With r2SCAN, we obtain for Se on N's site at the threading edge (a-type) dislocation in GaN (space group P63mc) (Burgers vector 1/3⟨11-20⟩, line along [0001], glide plane (1-100), core structure: 8 ring, one defect per 10.4 Å of line) a distance from Se to its nearest atom (in the bulk, charge +1) of 2.32 Å and a Löwdin charge of Se (in the bulk, charge +1) of 0.02 e.